Calculated properties

monoclinic Zn2MgSeTeS (space group Cm) | DFT-PBEsol | shear modulus (VRH average) 21.52 GPa | Hill Young's modulus E_H 57.19 GPa | ν_VRH 0.329 | polycrystalline P-wave velocity 4.332 km/s | polycrystalline shear wave velocity 2.188 km/s
monoclinic Zn3PbSe2Te2 (space group Pm) | PET-OMat-S (machine-learned potential) | shear modulus (VRH average) 9.54 GPa | Hill Young's modulus E_H 25.96 GPa | ν_VRH 0.360 | polycrystalline P-wave velocity 2.763 km/s | polycrystalline shear wave velocity 1.291 km/s | Debye temperature Θ_D from the average sound velocity 139.9 K